DFT results

Q: What does DFT-LDA give for a substitutional Mo impurity at the Si site in SiN2 (space group Pa-3, cubic) (1 in 16) (remark: doubtful: it includes the strain energy of another functional's geometry)?
A: The ΔE_sub is 5.68 eV.

Q: What does r2SCAN meta-GGA give for a substitutional Au impurity at the Fe site in alpha′-CoFe (1 in 16)?
A: The ΔE_sub is 1.27 eV.

Q: What does WC give for a substitutional Zn impurity at the Ga site (site 3 of 7) in Mg3Ga13 (space group Amm2, orthorhombic) (1 in 26) (remark: doubtful: it includes the strain energy of another functional's geometry)?
A: The ΔE_sub is 0.14 eV.

Task: estimate the DFT (PBEsol) result for a substitutional Hf impurity at the Y site in YIrBi (space group P31m, trigonal) (1 in 9).
Answer: ΔE_sub 0.54 eV

Task: estimate the PET-OMAD-S (machine-learned potential) result for Re substituting for Ti in TiCu2Al (space group Fm-3m) (1 in 8).
Answer: ΔE_sub 2.49 eV

Q: What does HSE06 hybrid DFT give for a substitutional Ta impurity at the Sc site (10-fold site) in Sc3FeSi3 (space group C2/m, monoclinic) (1 in 18)?
A: The ΔE_sub is 0.61 eV.

Q: What does r2SCAN meta-GGA give for a substitutional I impurity at the Se site (5-fold site) in Pd3Se4 (space group P-1, triclinic) (1 in 20) (remark: doubtful: it includes the strain energy of another functional's geometry)?
A: The ΔE_sub is 0.61 eV.

Task: estimate the DFT (PBEsol) result for a substitutional Gd impurity at the Pb site in rock-salt PbTe (space group Fm-3m, cubic) (1 in 16) (remark: doubtful).
Answer: ΔE_sub -2.18 eV